formula & symmetry & functional & result \\
\hline
NH4CsF2 & Pnma & r2SCAN & ∂Eg/∂p 146 meV/GPa; theoretical dE_g/d ln V -2.57 eV; theoretical direct-gap volume deformation potential aV -2.41 eV; bulk modulus (K) 17.6 GPa \\
TiNi3Pt4 & I4/mmm & r2SCAN & unscreened intraband plasma energy 3.70 eV; smallest eigenvalue of the unscreened plasma frequency tensor 3.07 eV; first (lowest) plasmon energy 22.71 eV; plasmonic FOM (−Re ε/Im ε) at 633 nm 0.11; solar absorptivity of the opaque material 33 %; T_vis of a 10 nm film 13 % \\
Li2SrPbBr6 & R3 & r2SCAN+rVV10 & distance to the convex hull 39 meV per atom; cohesive energy (E_coh) 3.42 eV/atom; D_calc 4.54 g/cm3; formation energy E_f calculated with spin–orbit coupling (SOC) -1.671 eV/atom \\
CaRhIr2B2 & Cmmm & r2SCAN & n(Rh 4d) per atom summed over filled states 8.3; occupied Rh 4d band centre relative to EF -3.26 eV; n(Ir 5d) per atom summed over filled states 8.0; occupied Ir 5d band centre relative to EF -3.63 eV; n(B 2p) per atom summed over filled states 2.6; occupied B 2p band centre relative to EF -4.94 eV \\
Zr2NiRh & P21/m & r2SCAN & G 37.7 GPa; Young modulus 105 GPa; negative ratio of transverse to axial strain 0.39; D_calc 8.23 g/cm3; bulk modulus (K) 154 GPa; universal anisotropy index A^U 0.84 \\
SmZn2 & Imma & r2SCAN & dNN(Zn–Zn) 2.58 Å; first-neighbor distance r(Sm–Zn) 3.07 Å \\
LiCaPb & P-6m2 & r2SCAN & worst-axis resistivity scaling figure of merit ρ0 × λ 38.6 ×10⁻¹⁶ Ω m² \\
ordered NiGa0.25Al0.75 & P4/mmm & r2SCAN & PDOS(EF) of nickel 3d orbitals per eV per atom of Ni 0.46; PDOS(EF) of gallium 4s orbitals per eV per atom of Ga 0.048; PDOS(EF) of gallium 4p orbitals per eV per atom of Ga 0.24; PDOS(EF) of aluminum 3p orbitals per eV per atom of Al 0.23 \\
Y3Ag4AlS8 & C2/m & r2SCAN+rVV10 & ⟨V_Bader⟩(Ag) 19.2 Å^3; ⟨V_Bader⟩(Y) 14.2 Å^3; ⟨V_Bader⟩(Al) 5.6 Å^3; ⟨V_Bader⟩(S) 25.5 Å^3 \\
BiCo2F9 & C2 & HSE06 & theoretical bandgap energy 3.32 eV \\
Sc3Ni & Immm & r2SCAN & real part ε1 of the complex permittivity for 633 nm light -1.1; ε2 at 633 nm 13 \\
ordered Ta2Se0.5S0.5 & P4mm & r2SCAN+rVV10 & electric field gradient Vzz at Se 8.52 ×10²¹ V/m²; quadrupole asymmetry parameter for selenium 0.00; electric field gradient Vzz at S 0.80 ×10²¹ V/m²; quadrupole asymmetry parameter for sulfur 0.00; magnitude of the S quadrupole coupling constant 1.34 MHz; position of the highest-frequency peak in the sulfur NQR spectrum 0.669 MHz \\